Computed values

When Na3AuCl6 (P21/c) is calculated with r²SCAN+rVV10, the V/N is 23.9 Å3/atom.
When Cs$_{4}$Cu$_{2}$BiAs (Amm2) is calculated with r²SCAN+rVV10, the effective mass of electrons along the crystallographic c axis is 0.41 m₀, the electron mass parallel to the a-axis is 0.49 m₀ and the effective mass of electrons along the crystallographic b axis is 0.57 m₀.
When Y$_{2}$MgIr$_{2}$ (C2/c) is calculated with r2SCAN, the resistivity–mean free path product along the worst axis is 41.7 ×10⁻¹⁶ Ω m².
We ran r2SCAN on SrLa$_{5}$In$_{4}$ (P4/mmm) and found that its nearest-neighbour La–In distance is 3.35 angstrom and its Sr–Sr nearest-neighbor distance is 3.93 angstrom.